Simulation summary

[MACE-MPA-0 (machine-learned potential)] alpha-SnO (P4/nmm), Ga substituting for Sn, 1 in 16 (remark: doubtful: it includes the strain energy of another functional's geometry): ΔE_sub = 0.58 eV
[DFT (PBE)] TiIrSi2 (P21/m), (010) surface, 6.0 Å film: electron work function = 4.53 eV
[DFT (PBEsol)] In3NPAs (Imm2), neutral N vacancy, 30-atom cell (remark: doubtful): net spin magnetization integrated over the cell = 0.021 μ_B, highest spin magnetic moment among all atomic sites = 0.001 μ_B
[rev-vdW-DF2] TaTiSiGe (Pmm2, No. 25): compression modulus = 150 GPa
[r2SCAN meta-GGA] Ni3Co2Fe(110) slab (P4mm, No. 99), 6.9-Å-thick slab: magnetization M = 1.47 Bohr magnetons per atom
[DFT (PBEsol)] vacancy-ordered double perovskite Cs2SnCl6 (Fm-3m), neutral Cl vacancy, 36-atom cell: net spin magnetization integrated over the cell = 0.997 μ_B, highest spin magnetic moment among all atomic sites = 0.304 μ_B
[DFT (PBEsol)] Ta2LiNaO6 (R3, No. 146): volume per atom = 12.0 Å3/atom
[r²SCAN+rVV10] MoWSe3Te (P3m1, No. 156), neutral tungsten antisite on the tellurium site, 24-atom cell, chemical potentials of the pure elements: defect formation enthalpy ΔHf = 4.93 eV